monoclinic ZrO₂ (#14), Mn at the Zr position, charge -2, spin 5/2, about C1 symmetry, nucleus: O with 2 Zr at 1.97 to 2.08 Å and 1 Mn at 2.09 Å, 2.09 Å from the atom with the most spin | HSE | principal ¹⁷O hyperfine value (smallest in size) -6.54 MHz | principal ¹⁷O hyperfine value (middle in size) -6.65 MHz | principal ¹⁷O hyperfine value (largest in size) -10.2 MHz | core-polarization part of the isotropic ¹⁷O hyperfine coupling 0.65 MHz